Computed values

Q: What does r2SCAN+U shifted to the HSE06 gap give for monoclinic KNiGa₂(PO₄)₃·2H₂O [C2/c]?
A: The direct optical absorption onset E$_{onset}$ at 1 μm⁻¹ is 6.05 eV, the theoretical energy difference ΔE (absorption onset minus band gap) is 0.08 eV, the direct optical absorption onset E$_{onset}$ at 10 μm⁻¹ is 7.62 eV, the α$_{dir}$(589 nm) is 0.00 per μm and the theoretical maximum power conversion efficiency of a 0.5 μm thick solar cell from direct absorption is 0.0 %.

Task: estimate the r2SCAN+rVV10 shifted to the HSE06 gap result for C$_{8}$H$_{5}$F [No. 4].
Answer: direct optical absorption onset E$_{onset}$ at 1 μm⁻¹ 4.59 eV, theoretical energy difference ΔE (absorption onset minus band gap) 0.07 eV, direct optical absorption onset E$_{onset}$ at 10 μm⁻¹ 4.63 eV, α$_{dir}$(589 nm) 0.00 per μm and theoretical maximum power conversion efficiency of a 0.5 μm thick solar cell from direct absorption 0.0 %

Q: What does r2SCAN+rVV10 shifted to the HSE06 gap give for C2H8AgClN2O4 [P21/c]?
A: The direct optical absorption onset E$_{onset}$ at 1 μm⁻¹ is 5.25 eV, the theoretical energy difference ΔE (absorption onset minus band gap) is 0.11 eV, the direct optical absorption onset E$_{onset}$ at 10 μm⁻¹ is 5.55 eV, the α$_{dir}$(589 nm) is 0.00 per μm and the theoretical maximum power conversion efficiency of a 0.5 μm thick solar cell from direct absorption is 0.0 %.

Task: estimate the r2SCAN shifted to the HSE06 gap result for SrZnS$_{2}$ [No. 62].
Answer: direct optical absorption onset E$_{onset}$ at 1 μm⁻¹ 3.95 eV, theoretical energy difference ΔE (absorption onset minus band gap) 0.21 eV, direct optical absorption onset E$_{onset}$ at 10 μm⁻¹ 4.39 eV, α$_{dir}$(589 nm) 0.00 per μm and theoretical maximum power conversion efficiency of a 0.5 μm thick solar cell from direct absorption 0.1 %

Task: estimate the r2SCAN+rVV10 shifted to the HSE06 gap result for In$_{2}$ZrBr$_{2}$Cl$_{4}$ [No. 12].
Answer: direct optical absorption onset E$_{onset}$ at 1 μm⁻¹ 3.45 eV, theoretical energy difference ΔE (absorption onset minus band gap) 0.37 eV, direct optical absorption onset E$_{onset}$ at 10 μm⁻¹ 3.63 eV, α$_{dir}$(589 nm) 0.00 per μm and theoretical maximum power conversion efficiency of a 0.5 μm thick solar cell from direct absorption 1.5 %

Task: estimate the r2SCAN shifted to the HSE06 gap result for Ba$_{3}$CuTi$_{2}$O$_{8}$ [No. 12].
Answer: direct optical absorption onset E$_{onset}$ at 1 μm⁻¹ 4.65 eV, theoretical energy difference ΔE (absorption onset minus band gap) 0.76 eV, direct optical absorption onset E$_{onset}$ at 10 μm⁻¹ 6.98 eV, α$_{dir}$(589 nm) 0.00 per μm and theoretical maximum power conversion efficiency of a 0.5 μm thick solar cell from direct absorption 0.0 %

Q: What does r2SCAN shifted to the HSE06 gap give for Ga-1212 (Sr₂PrCu₂GaO₇) (remark: 4f levels left out)?
A: The direct optical absorption onset E$_{onset}$ at 1 μm⁻¹ is 3.22 eV, the theoretical energy difference ΔE (absorption onset minus band gap) is 0.54 eV, the direct optical absorption onset E$_{onset}$ at 10 μm⁻¹ is 3.45 eV, the α$_{dir}$(589 nm) is 0.00 per μm and the theoretical maximum power conversion efficiency of a 0.5 μm thick solar cell from direct absorption is 2.2 %.

Q: What does r2SCAN+rVV10 shifted to the HSE06 gap give for C10H24Ga2I6P2 [P-1]?
A: The direct optical absorption onset E$_{onset}$ at 1 μm⁻¹ is 4.34 eV, the theoretical energy difference ΔE (absorption onset minus band gap) is 0.07 eV, the direct optical absorption onset E$_{onset}$ at 10 μm⁻¹ is 4.45 eV, the α$_{dir}$(589 nm) is 0.00 per μm and the theoretical maximum power conversion efficiency of a 0.5 μm thick solar cell from direct absorption is 0.0 %.

Task: estimate the r2SCAN shifted to the HSE06 gap result for Ba2(HF)3(AsF6)(BF4)2F [P63/mmc].
Answer: direct optical absorption onset E$_{onset}$ at 1 μm⁻¹ 8.89 eV, theoretical energy difference ΔE (absorption onset minus band gap) 0.63 eV, direct optical absorption onset E$_{onset}$ at 10 μm⁻¹ 9.21 eV, α$_{dir}$(589 nm) 0.00 per μm and theoretical maximum power conversion efficiency of a 0.5 μm thick solar cell from direct absorption 0.0 %

Q: What does r2SCAN shifted to the HSE06 gap give for RbPuF6 [R-3]?
A: The direct optical absorption onset E$_{onset}$ at 1 μm⁻¹ is 3.86 eV, the theoretical energy difference ΔE (absorption onset minus band gap) is 0.08 eV, the direct optical absorption onset E$_{onset}$ at 10 μm⁻¹ is 6.34 eV, the α$_{dir}$(589 nm) is 0.00 per μm and the theoretical maximum power conversion efficiency of a 0.5 μm thick solar cell from direct absorption is 0.1 %.

Task: estimate the r2SCAN shifted to the HSE06 gap result for monoclinic Li$_{2}$ZrF$_{6}$ [No. 14].
Answer: direct optical absorption onset E$_{onset}$ at 1 μm⁻¹ 8.70 eV, theoretical energy difference ΔE (absorption onset minus band gap) 0.09 eV, direct optical absorption onset E$_{onset}$ at 10 μm⁻¹ 8.89 eV, α$_{dir}$(589 nm) 0.00 per μm and theoretical maximum power conversion efficiency of a 0.5 μm thick solar cell from direct absorption 0.0 %

Task: estimate the r2SCAN+rVV10 shifted to the HSE06 gap result for Rb2YAcSe4 [P2/m].
Answer: direct optical absorption onset E$_{onset}$ at 1 μm⁻¹ 3.25 eV, theoretical energy difference ΔE (absorption onset minus band gap) 0.30 eV, direct optical absorption onset E$_{onset}$ at 10 μm⁻¹ 3.56 eV, α$_{dir}$(589 nm) 0.00 per μm and theoretical maximum power conversion efficiency of a 0.5 μm thick solar cell from direct absorption 2.4 %

Q: What does r2SCAN+rVV10 shifted to the HSE06 gap give for C$_{6}$H$_{13}$Cl$_{2}$NO$_{5}$ [No. 4]?
A: The direct optical absorption onset E$_{onset}$ at 1 μm⁻¹ is 6.24 eV, the theoretical energy difference ΔE (absorption onset minus band gap) is 0.04 eV, the direct optical absorption onset E$_{onset}$ at 10 μm⁻¹ is 6.57 eV, the α$_{dir}$(589 nm) is 0.00 per μm and the theoretical maximum power conversion efficiency of a 0.5 μm thick solar cell from direct absorption is 0.0 %.

Q: What does r2SCAN+U shifted to the HSE06 gap give for ZnInMoF$_{6}$ [No. 149]?
A: The direct optical absorption onset E$_{onset}$ at 1 μm⁻¹ is 4.06 eV, the theoretical energy difference ΔE (absorption onset minus band gap) is 0.17 eV, the direct optical absorption onset E$_{onset}$ at 10 μm⁻¹ is 4.39 eV, the α$_{dir}$(589 nm) is 0.00 per μm and the theoretical maximum power conversion efficiency of a 0.5 μm thick solar cell from direct absorption is 0.0 %.

Q: What does r2SCAN shifted to the HSE06 gap give for SbP$_{3}$O$_{9}$ [No. 20]?
A: The direct optical absorption onset E$_{onset}$ at 1 μm⁻¹ is 6.19 eV, the theoretical energy difference ΔE (absorption onset minus band gap) is 0.17 eV, the direct optical absorption onset E$_{onset}$ at 10 μm⁻¹ is 6.22 eV, the α$_{dir}$(589 nm) is 0.00 per μm and the theoretical maximum power conversion efficiency of a 0.5 μm thick solar cell from direct absorption is 0.0 %.

Q: What does r2SCAN+rVV10 shifted to the HSE06 gap give for C$_{4}$H$_{12}$N$_{2}$S$_{2}$Zn [No. 15]?
A: The direct optical absorption onset E$_{onset}$ at 1 μm⁻¹ is 5.39 eV, the theoretical energy difference ΔE (absorption onset minus band gap) is 0.18 eV, the direct optical absorption onset E$_{onset}$ at 10 μm⁻¹ is 5.60 eV, the α$_{dir}$(589 nm) is 0.00 per μm and the theoretical maximum power conversion efficiency of a 0.5 μm thick solar cell from direct absorption is 0.0 %.

Q: What does r2SCAN shifted to the HSE06 gap give for beta-K$_{2}$AgF$_{4}$?
A: The direct optical absorption onset E$_{onset}$ at 1 μm⁻¹ is 3.54 eV, the theoretical energy difference ΔE (absorption onset minus band gap) is 0.54 eV, the direct optical absorption onset E$_{onset}$ at 10 μm⁻¹ is 5.12 eV, the α$_{dir}$(589 nm) is 0.00 per μm and the theoretical maximum power conversion efficiency of a 0.5 μm thick solar cell from direct absorption is 0.9 %.

Task: estimate the r2SCAN+U shifted to the HSE06 gap result for LiCrV(P$_{2}$O$_{7}$)$_{2}$ [No. 1].
Answer: direct optical absorption onset E$_{onset}$ at 1 μm⁻¹ 2.89 eV, theoretical energy difference ΔE (absorption onset minus band gap) 0.30 eV, direct optical absorption onset E$_{onset}$ at 10 μm⁻¹ 4.29 eV, α$_{dir}$(589 nm) 0.00 per μm and theoretical maximum power conversion efficiency of a 0.5 μm thick solar cell from direct absorption 6.0 %

Task: estimate the r2SCAN+rVV10 shifted to the HSE06 gap result for Rb$_{3}$Mg$_{2}$SnCl$_{9}$ [No. 164].
Answer: direct optical absorption onset E$_{onset}$ at 1 μm⁻¹ 4.46 eV, theoretical energy difference ΔE (absorption onset minus band gap) 0.42 eV, direct optical absorption onset E$_{onset}$ at 10 μm⁻¹ 4.47 eV, α$_{dir}$(589 nm) 0.00 per μm and theoretical maximum power conversion efficiency of a 0.5 μm thick solar cell from direct absorption 0.0 %

Q: What does r2SCAN+rVV10 shifted to the HSE06 gap give for BaMgS2 [Pnma]?
A: The direct optical absorption onset E$_{onset}$ at 1 μm⁻¹ is 4.10 eV, the theoretical energy difference ΔE (absorption onset minus band gap) is 0.77 eV, the direct optical absorption onset E$_{onset}$ at 10 μm⁻¹ is 4.86 eV, the α$_{dir}$(589 nm) is 0.00 per μm and the theoretical maximum power conversion efficiency of a 0.5 μm thick solar cell from direct absorption is 0.2 %.

Task: estimate the r2SCAN shifted to the HSE06 gap result for NaZn$_{2}$BO$_{4}$ [No. 121].
Answer: direct optical absorption onset E$_{onset}$ at 1 μm⁻¹ 4.63 eV, theoretical energy difference ΔE (absorption onset minus band gap) 0.25 eV, direct optical absorption onset E$_{onset}$ at 10 μm⁻¹ 5.51 eV, α$_{dir}$(589 nm) 0.00 per μm and theoretical maximum power conversion efficiency of a 0.5 μm thick solar cell from direct absorption 0.0 %

Q: What does r2SCAN+rVV10 shifted to the HSE06 gap give for MgAl$_{2}$Te$_{2}$Se$_{2}$ [No. 1]?
A: The direct optical absorption onset E$_{onset}$ at 1 μm⁻¹ is 3.43 eV, the theoretical energy difference ΔE (absorption onset minus band gap) is 0.36 eV, the direct optical absorption onset E$_{onset}$ at 10 μm⁻¹ is 3.75 eV, the α$_{dir}$(589 nm) is 0.00 per μm and the theoretical maximum power conversion efficiency of a 0.5 μm thick solar cell from direct absorption is 1.6 %.

Task: estimate the r2SCAN shifted to the HSE06 gap result for KNaSO$_{4}$ [No. 164].
Answer: direct optical absorption onset E$_{onset}$ at 1 μm⁻¹ 8.84 eV, theoretical energy difference ΔE (absorption onset minus band gap) 1.65 eV, direct optical absorption onset E$_{onset}$ at 10 μm⁻¹ 9.25 eV, α$_{dir}$(589 nm) 0.00 per μm and theoretical maximum power conversion efficiency of a 0.5 μm thick solar cell from direct absorption 0.0 %

Q: What does r2SCAN shifted to the HSE06 gap give for RbH$_{2}$PO$_{3}$Se [No. 8]?
A: The direct optical absorption onset E$_{onset}$ at 1 μm⁻¹ is 5.22 eV, the theoretical energy difference ΔE (absorption onset minus band gap) is 0.11 eV, the direct optical absorption onset E$_{onset}$ at 10 μm⁻¹ is 6.30 eV, the α$_{dir}$(589 nm) is 0.00 per μm and the theoretical maximum power conversion efficiency of a 0.5 μm thick solar cell from direct absorption is 0.0 %.